Simulation summary

Crystal	Space group	Method	Remark	Result	expt.
K2MnBH6	P-3m1	r2SCAN meta-GGA	-	computed least direct gap 2.37 eV	-
α-TeO2	-	diffusion Monte Carlo on cohesion (with LDA's fixed nodes)	-	cohesive energy by diffusion Monte Carlo 3.50 eV per atom	cohesive energy 3.57 eV per atom (heats of formation)
calcium osmium hydride Ca2OsH6	Fm-3m	DFT (PBE)	-	computed band gap 2.67 eV	-
lithium lanthanum oxide LiLaO2	P4/mmm	r2SCAN+rVV10	-	density 5.78 g/cm³; cohesive energy 5.84 eV/atom	-
Pb4BiO4(PO4)	P-1	HSE06+D3	-	magnetic moment 0.00 μB per atom	-
CaBeAs2	Imm2	HSE06 hybrid DFT	-	computed least direct gap 0.61 eV	-
NiTa2Se2S3	Cmcm	r2SCAN+rVV10	-	density 6.76 g/cm³; energy above competing phases 12 meV/atom; cohesive energy 5.51 eV/atom; states at Fermi level 0.16 per eV per atom	-
Si3H(NH2)NCl7	P1	r2SCAN+rVV10	-	volume 21.7 Å³ per atom	-
TiV(BO3)2	R-3	r2SCAN meta-GGA	-	density 3.91 g/cm³; energy above competing phases -2 meV/atom; cohesive energy 6.64 eV/atom	-
ErSeI	Pmmn	DFT (PBE)	-	volume 40.0 Å³ per atom	-
pyroxmangite (MnSiO3)	-	r2SCAN+U	the magnetic order is undecided	largest atomic moment 4.25 μB; magnetisation 0.43 T; lead of parallel spins over the best other order -5 meV per magnetic atom	-
titanium niobium oxide TiNbO2	P4mm	r2SCAN meta-GGA	-	largest atomic moment 0.13 μB; magnetisation 0.05 T; size of the spin polarisation at Fermi level 28 %	-
chromium vanadium nitride Cr3VN4	P-6m2	DFT (PBE)	-	formation energy -0.67 eV per atom	-
yttrium osmium oxide YOs2O6	P2_1/m	r2SCAN meta-GGA	-	magnetic moment 0.00 μB per atom	-
LuBi(BO3)2	P2_1/m	r2SCAN meta-GGA	-	volume 11.6 Å³ per atom	-
yttrium bismuth bromide Y5Bi3Br6	P31m	DFT (PBE)	-	formation energy -1.41 eV per atom	-
manganese chromium titanium oxide Mn2CrTiO6	P1	r2SCAN+U	-	density 4.86 g/cm³	-
MnZnGa intermetallic	I4mm	r2SCAN meta-GGA	-	computed band gap 0.00 eV	-
NdMgRh4 intermetallic	F-43m	r2SCAN meta-GGA	-	density 9.31 g/cm³; energy above competing phases 30 meV/atom; states at Fermi level 0.81 per eV per atom	-
titanium indium boride Ti7In2B10	P-6m2	DFT (PBE)	-	volume 10.9 Å³ per atom	-
RbCuSb2Te4	Cmcm	r2SCAN meta-GGA	-	magnetic moment 0.00 μB per atom	-
beryllium molybdenum fluoride Be2MoF6	Amm2	r2SCAN+U	-	magnetic moment 0.00 μB per atom	-
C6H6O4N2S	Cc	r2SCAN+D4	-	density 1.76 g/cm³; energy above competing phases 409 meV/atom	-
Li4AgFeCl8	C2/m	r2SCAN+U	-	formation energy -1.52 eV per atom	-